| Formula | System | Method | Remark | Excess specific resistance relative to the clean boundary [fΩ m²] | RA product [fΩ m²] | Mean reflection coefficient for electrons [%] | Landauer conductance divided by cross-sectional area [×10¹⁵ S/m²] |
|---|---|---|---|---|---|---|---|
| B at the grain boundary of a Σ13 (431)[-111] symmetric tilt bicrystal of bcc W | interstitial occupancy, solute areal density of 3.91×10¹⁴ cm⁻² | PBEsol + spin-orbit coupling + Landauer transport | the same calculation in r2SCAN missed its lab check on pure metals' clean boundaries; the solute changed the boundary's structure; the functionals differ widely on the added resistance; may not be converged | -0.070 | 1.47 | 53.1 | 0.3605 |